1. Ti4VCrN6 (C2/m), neutral N interstitial, 24-atom cell, from the pure elements: HSE (remark: doubtful: it includes the strain energy of another functional's geometry) formation energy 4.27 eV
2. BaSr2Fe2O6 (I4/mmm): rigid-ion Morse (force field) (remark: not the ground state) volume 14.7 Å³/atom
3. ordered Hg0.5Zn0.5Te (Pna2_1), (100) face, 11.5 Å film: rMS-RPBEl ionization potential 4.97 eV
4. In3GaAl2As6 (Cm), neutral As vacancy (next to 2 Ga and 2 In), 36-atom cell, from the pure elements: MACE-MPA-0 (machine-learned potential) formation energy 2.24 eV
5. Ti7VC4 (R3m), Zr substituting for Ti (site 2 of 3), 14.3% Zr: LDA density of states within about 0.4 eV of the Fermi level 0.661 states/eV per atom
6. InTeS2 (R-3m), (10-10) face, 4.4 Å film: HSE (remark: doubtful) work function 5.42 eV
7. Sc6MnGa5 (Immm), (001) face, 20.8 Å film: GGA-PBEsol density of states within about 0.2 eV of the Fermi level 0.427 states/eV per atom
8. Sc6CuTe2 (P-62m), neutral antisite Cu on the Te sublattice, 27-atom cell, from the pure elements: AM05 (remark: doubtful: it includes the strain energy of another functional's geometry) formation energy 3.15 eV
9. BeZnS2 (Pmn2_1), (010) face, 21.7 Å film: GGA-PBEsol calculated smallest direct gap 2.797 eV
10. Fe-langasite Sr3Fe3Si2NbO14, Si-site B, 1 in 6: GGA-PBEsol (remark: not the ground state) net spin moment of the cell 44 μB, largest spin moment on one atom 3.673 μB
11. Ti3Ir2NiAl3 (P-62m), Al-site Sn, 1 in 9: TM density of states within about 0.4 eV of the Fermi level 0.419 states/eV per atom
12. CsTaSBr4 (C2), (100) face, 16.9 Å film: GGA-PBEsol mean distance to the nearest neighbour 2.584 Å, distance between the film's outermost nuclei 15.29 Å, shortest distance between two atoms 2.174 Å